First-principles data

We ran r²SCAN on SrBiBO4 (space group C2/m) and found that its lowest optical phonon at the zone centre (negative if imaginary) is 46.02 cm⁻¹, its mean electronic relative permittivity is 3.998 and its long-wavelength refractive index (mean over directions) is 2.000.
When VPbO2 (space group R-3m) (+2% [1-100] uniaxial strain) is calculated with r²SCAN, the lowest optical phonon at the zone centre (negative if imaginary) is 28.94 cm⁻¹.
When LiSrAs (space group P-6m2) is calculated with SevenNet-l3i5 (machine-learned potential), the lowest optical phonon at the zone centre (negative if imaginary) is 74.81 cm⁻¹.
When Ba3La4O9 (space group R-3) is calculated with MACE-MPA-0 (machine-learned potential), the lowest optical phonon at the zone centre (negative if imaginary) is -182.0 cm⁻¹.
We ran MACE-MPA-0 (machine-learned potential) on In3Al2P2As3 (space group Imm2) and found that its lowest optical phonon at the zone centre (negative if imaginary) is 50.39 cm⁻¹.
When LiScNiSi (space group F-43m) (+2.4% biaxial strain in the (001) plane) is calculated with HSE06, the lowest optical phonon at the zone centre (negative if imaginary) is 194.6 cm⁻¹.
When Sc2S (space group P-3m1) (+1.2% [1-100] uniaxial strain) is calculated with PET-MAD-S 1.6 (machine-learned potential), the lowest optical phonon at the zone centre (negative if imaginary) is 180.0 cm⁻¹.
We ran PET-OMat-S (machine-learned potential) on K2Li2SeTe (space group P4mm) (-2.4% uniaxial strain along [110]) and found that its lowest optical phonon at the zone centre (negative if imaginary) is 77.05 cm⁻¹.
We ran PBEsol on Sc3PdGa5 (space group P-62m) and found that its lowest optical phonon at the zone centre (negative if imaginary) is 97.35 cm⁻¹, its resistivity from phonons at 300 K (in the basal plane) is 34.69 μΩ cm, its resistivity from phonons at 300 K (along c) is 20.99 μΩ cm, its electron-phonon coupling constant λ is 0.176 and its electrons' mean free path at 300 K is 11.09 nm.
We ran PBEsol on AgInSeTe (space group I212121) and found that its lowest optical phonon at the zone centre (negative if imaginary) is 27.31 cm⁻¹.
When NbS2Br2 (space group P-1) is calculated with rVV10, the lowest optical phonon at the zone centre (negative if imaginary) is 67.93 cm⁻¹.
We ran r²SCAN on pyrochlore Lu2V2O7 (space group Fd-3m) (-1.2% uniaxial strain along [110]) and found that its lowest optical phonon at the zone centre (negative if imaginary) is -81.77 cm⁻¹.